compound, space group, system, method, result
rhombohedral WSiC2, No. 160, -, PW91, E_f 0.26 eV/atom
Pb3LaTa3O12, R3m, +1% uniaxial strain along [0001], PBEsol, unit cell dimension a 5.644 Å; lattice constant c 27.29 Å; crystal density 9.895 g/cm³; mean nearest-neighbour (NN) spacing 2.064 Å; shortest Pb nearest-neighbour distance 2.427 Å; first-shell Pb bond distance (max.) 3.028 Å